At the r2SCAN level, Ce$_{2}$VO$_{2}$Se$_{2}$ (C2/m) shows an electron density of states mass of 4.5 m_e, an effective density of conduction states at 300 K of 2.4e+20 per cm³, a distance to the next conduction band of its spin of 0.06 eV, a distance to the conduction bottom of the other spin of 0.08 eV, a hole mass of 49 m_e and a hole density of states mass of 20 m_e.

At the r2SCAN level, Rb2Tl2PdO6 (C2/m) shows an electron density of states mass of 0.54 m_e, an effective density of conduction states at 300 K of 1e+19 per cm³, a distance to the next conduction band of 0.67 eV, a hole mass of 2.4 m_e, a hole density of states mass of 3.7 m_e and an effective density of valence states at 300 K of 1.8e+20 per cm³.

At the r2SCAN level, Sm$_{3}$CoAlS$_{7}$ (P6$_{3}$) shows an electron density of states mass of 5.0 m_e, an effective density of conduction states at 300 K of 2.8e+20 per cm³, a distance to the next conduction band of its spin of 0.44 eV, a hole mass of 5.7 m_e, a hole density of states mass of 5.0 m_e and an effective density of valence states at 300 K of 2.8e+20 per cm³.

At the r²SCAN+rVV10 level, Rb₃Pb₂USe₆ (No. 12) shows an electron density of states mass of 10 m_e, an effective density of conduction states at 300 K of 8.1e+20 per cm³, a distance to the next conduction band of its spin of 0.00 eV, a hole mass of 1.1 m_e, a hole density of states mass of 2.5 m_e and an effective density of valence states at 300 K of 9.6e+19 per cm³.